the first transition state in the aqueous cleavage of the Si-B bond of SiH2(OH)-BH3⁻ (a cluster model of boron-doped silicon) by OH⁻ with N(CH3)4⁺ (3 further explicit waters, etchant at 1 mol/L, its parts already together, direct path with no adduct; at this point: H transfer) was studied in ωB97M-V/SMD//B3LYP-D4, where its Si(central)–B(leaving) Wiberg index equals 0.86, its IAO charge on the central Si atom equals 1.01 e and its IAO-derived partial atomic charge on the B being displaced equals -0.64 e.